{"formula": "CaZn4Si3", "sg": "P4/mmm", "xc": "mBEEF", "DOS near EF (about ±0.2 eV) [states/eV per atom]": 0.179}
{"formula": "ZrGeSb", "sg": "P4/nmm, #129", "case": "uniaxial strain ε = -1% along [001]", "xc": "OFR2", "calculated energy gap [eV]": 0.00}
{"formula": "FePt2Ni", "sg": "P4/mmm, #123", "case": "uniaxial strain ε = -2.25% along [001]", "xc": "OFR2", "DOS near EF (about ±0.2 eV) [states/eV per atom]": 0.780, "average Fermi velocity [10⁵ m/s]": 3.608, "electron spin polarization in an energy window around EF [%]": -55.86, "maximum spin magnetic moment on a single atom [μB]": 3.190, "E(ε) − E(0) [meV/atom]": 3.631, "σ_uniaxial (tensile > 0) [GPa]": -3.692}
{"formula": "ScTiN", "sg": "P-6m2", "case": "on the lattice of ScZrN", "xc": "HSE06", "DOS near EF (about ±0.2 eV) [states/eV per atom]": 0.260}
{"formula": "W3S8O", "sg": "Cmmm, #65", "xc": "r2SCAN", "longest center-to-vertex distance in the O coordination polyhedron [Å]": 2.211}
{"formula": "Sc5GaN6", "sg": "Pmmm, #47", "xc": "SevenNet-0 (machine-learned potential)", "remark": "without LO-TO splitting", "highest-frequency Γ mode without LO–TO splitting [cm⁻¹]": 661}
{"formula": "Ta2AuZn", "sg": "Cmm2, #35", "xc": "PBEsol", "atomic volume [Å3/atom]": 16.5}
{"formula": "InScO2", "sg": "R-3m, #166", "xc": "r2SCAN", "atomic volume [Å3/atom]": 15.2}
{"formula": "Zn2Si2PAs3", "sg": "C2", "case": "+1% biaxial strain in the (001) plane", "xc": "PET-OMat-S (machine-learned potential)", "atomic volume [Å3/atom]": 21.8}
{"formula": "Ag2CdGeSeSTe2", "sg": "Cm", "xc": "MACE-MPA-0 (machine-learned potential)", "wavenumber of the lowest-lying optical phonon at the Brillouin zone centre (negative if imaginary) [cm⁻¹]": 30.68}
{"formula": "CrC", "sg": "Fm-3m", "case": "+0.8% biaxial strain in the (110) plane", "xc": "PBEsol", "net spin moment [μB/atom]": 0.37}
{"formula": "In3Al2N5", "sg": "I-4m2, #119", "xc": "r2SCAN", "remark": "without LO-TO splitting", "highest-frequency Γ mode without LO–TO splitting [cm⁻¹]": 709}
{"formula": "In3GaAsPSb2", "sg": "Cm, #8", "case": "(001) biaxial strain, ε = -1%", "xc": "LDA", "calculated energy gap [eV]": 0.00}
{"formula": "In3GaAl2N6", "sg": "P3m1", "xc": "PBEsol", "compression modulus [GPa]": 160}
{"formula": "GaAlSe2", "sg": "P-6m2", "xc": "rVV10", "atomic volume [Å3/atom]": 25.8}
{"formula": "Sn3C2Ge", "sg": "Imm2, #44", "xc": "MS1", "DOS near EF (about ±0.2 eV) [states/eV per atom]": 0.063}